K3ScTa2O9 in P-3m1 was studied in optB88-vdW, where its density of states within about 0.4 eV of the Fermi level equals 0.577 states/eV per atom.
Ca2Pt3InAl4 in P-4m2 was studied in hybrid DFT (HSE06), where its density of states within about 0.4 eV of the Fermi level equals 0.392 states/eV per atom.
A hafnium dopant on a titanium site (Hf_Ti) in TiWCo4 in P-6m2 (1 in 6) was studied in DFT (r2SCAN), where its density of states within about 0.4 eV of the Fermi level equals 1.115 states/eV per atom, its spin polarisation near the Fermi level equals -29.10 %, its net spin moment of the cell equals 40.48 μB and its largest spin moment on one atom equals 1.772 μB.
Within DFT-PBEsol, a zinc dopant on a silver site (Zn_Ag) (next to 8 Ag and 4 Cu) in Ag4Cu in I4/mmm (1 in 20) is found to have a density of states within about 0.4 eV of the Fermi level of 0.254 states/eV per atom.
Within r2SCAN+rVV10, L12 AgCu3 in Pm-3m is found to have a density of states within about 0.4 eV of the Fermi level of 0.296 states/eV per atom.
MoIr4Cu3Al4 in C2 was studied in hybrid DFT (HSE06), where its density of states within about 0.4 eV of the Fermi level equals 0.341 states/eV per atom.
CuAuAgZn4 in P2/m was studied in SG4, where its density of states within about 0.4 eV of the Fermi level equals 0.259 states/eV per atom.
Ag2In in Pnma was studied in DFT (r2SCAN), where its density of states within about 0.4 eV of the Fermi level equals 0.279 states/eV per atom.
Within r2SCAN+rVV10, Mn3FeBC3 in Pm is found to have a density of states within about 0.4 eV of the Fermi level of 0.444 states/eV per atom, a spin polarisation near the Fermi level of -22.26 % and a largest spin moment on one atom of 2.619 μB.
Cu3SbTe4 in Fmm2 was studied in DFT (r2SCAN), where its density of states within about 0.4 eV of the Fermi level equals 0.343 states/eV per atom.
A silver dopant on an iridium site (Ag_Ir) in V6IrAl in Pm-3 (1 in 4) was studied in r2SCAN+SOC, where its density of states within about 0.4 eV of the Fermi level equals 0.987 states/eV per atom.
Within AM05, MgPd5AlGa in Fmm2 is found to have a density of states within about 0.4 eV of the Fermi level of 0.350 states/eV per atom.
Within r2SCAN+SOC, MgSc2Ru4Al in P4/mmm is found to have a density of states within about 0.4 eV of the Fermi level of 0.938 states/eV per atom.
Within DFT-PBEsol, Sc2Al3Si2 in C2/m is found to have a density of states within about 0.4 eV of the Fermi level of 0.309 states/eV per atom, a shear modulus (Hill average) of 76.01 GPa, a Young's modulus (Hill average) of 182.3 GPa, a highest zone-centre vibration of the computed cell of 449.2 cm⁻¹, a Poisson's ratio (Hill average) of 0.199 and a longitudinal speed of sound in a polycrystal of 7.916 km/s.
Within r2SCAN+SOC, Si substituting for As in YPt5As in P4/mmm (1 in 4) is found to have a density of states within about 0.4 eV of the Fermi level of 0.222 states/eV per atom.
A neutral vacancy on the magnesium sublattice (V_Mg) in Mg2Sc3Ag in P4/mmm (24-atom cell) was studied in DFT (LDA), where its density of states within about 0.4 eV of the Fermi level equals 1.263 states/eV per atom.